Simulation summary

Calculations on a (111) slab of Tl3Yb (about 8 Å thick, with In for the outermost Tl) with r²SCAN yield a WF of 3.76 eV. With r²SCAN+D3(BJ)-ATM, we obtain for the (010) surface plane of AgBr4H2Rb in I222, orthorhombic (8.1 Å film) an ionisation energy of 6.04 eV. Calculations on ordered BaSe0.25Te0.75 in Cmmm, orthorhombic with HSEsol yield a computed band gap of 2.28 eV. Calculations on the Br(S) defect (site 3 of 5) in S5Se5Sn3Zr2 in P3m1, trigonal (1 in 15) with r²SCAN+D3(BJ)-ATM yield a substitution energy E_sub of 0.12 eV. Calculations on the (010) surface plane of Ag2Cr2MnS6 in C2/m, monoclinic (15.4 Å film) with r²SCAN yield an E_vac − E_CBM of 4.96 eV. With r²SCAN, we obtain for a neutral Cu vacancy in NiCuAl in I4mm (27-atom cell, from the pure elements) an E_f of 0.95 eV. Calculations on Al6Ni3PtRu2 in P4/mmm, tetragonal with HSE06 yield a density of states N(E) averaged over approximately EF ± 0.4 eV of 0.237 states/eV per atom. Calculations on the Co(Ir) defect in IrSc2 in Fd-3m, cubic (1 in 8) with PBEsol yield a density of states N(E) averaged over approximately EF ± 0.4 eV of 0.819 states/eV per atom. Calculations on the H(i)^0 defect in GaSrY in P4/nmm, tetragonal (24-atom cell, from the pure elements) with PET-OMAD-S (machine-learned potential) yield an E_f of -0.49 eV. With PET-OMAD-S (machine-learned potential), we obtain for the (11-20) surface plane of ordered Sr0.5Ca0.5AgAs in P-3m1, trigonal (11.1 Å film) a surface energy σ of 0.77 J m⁻². With HSE06, we obtain for the (110) surface plane of CuGeSr in I41md, tetragonal (7.6 Å film) a computed band gap of 0.00 eV. Calculations on the (001) surface plane of BaCuSn2 in Cmcm, orthorhombic (6.9 Å film) with r²SCAN yield a WF of 3.63 eV. With HSE06, we obtain for ordered InTe0.4Se0.2S0.4 in R-3m, rhombohedral (remark: doubtful) a density of states N(E) averaged over approximately EF ± 0.2 eV of 0.307 states/eV per atom. Calculations on the H(O) defect (site 1 of 3) in Bi2O6S in C2/c, monoclinic (4.17% H) with PBEsol yield a total spin moment per cell of 1 μ_B and a maximum local spin moment of 0.172 μ_B. Calculations on the (010) surface of CeCoC2 in Cc (5.2 Å film) with r²SCAN yield a surface energy σ of 1.46 J m⁻². Calculations on a neutral As-on-Ni antisite in SrNi2As2O8 in R-3 (52-atom cell) with SOGGA yield a total spin moment per cell of 13 μ_B and a maximum local spin moment of 1.529 μ_B. Calculations on BClCuH4O4 in P4/n, tetragonal with PBEsol+U yield a maximum local spin moment of 0.733 μ_B. Calculations on Au5Ga2LaSn in P4/mmm, tetragonal with HSE12s yield a density of states N(E) averaged over approximately EF ± 0.4 eV of 0.337 states/eV per atom. Calculations on AsC2InV4 in P-6m2, hexagonal with HSE06 (remark: doubtful: it includes the strain energy of another functional's geometry) yield an E_form of -0.57 eV atom⁻¹. With vdW-DF3-opt1, we obtain for Zr6ON in P312 a density of states N(E) averaged over approximately EF ± 0.4 eV of 0.733 states/eV per atom and a ΔE_mix vs. P-31c Zr3O and P-31c Zr3N of -1.669 meV/atom. With r²SCAN+SOC, we obtain for a neutral Ta-on-Hf antisite (site 1 of 2) in Hf2Ta3Mo3C8 in P1 (32-atom cell) (remark: doubtful: the cells may differ in a second way, such as a distortion that only some of them made, so their differences needn't come from the stated change) a density of states N(E) averaged over approximately EF ± 0.4 eV of 0.267 states/eV per atom. Calculations on the Hg(Ag) defect (site 1 of 2) in Ag3F8 in P21/c, monoclinic (16.7% Hg) with PBEsol yield a density of states N(E) averaged over approximately EF ± 0.4 eV of 0.295 states/eV per atom. With r²SCAN, we obtain for the (11-20) surface plane of ordered Cd0.8Zn0.2Se0.4Te0.6 in R3m, rhombohedral (6.6 Å film) an ionisation energy of 5.66 eV. Calculations on the (10-10) surface plane of MgPd2Sr in R-3m, rhombohedral (7.8 Å film) with BEEF-vdW (remark: doubtful: it includes the strain energy of another functional's geometry) yield a surface energy σ of 0.88 J m⁻².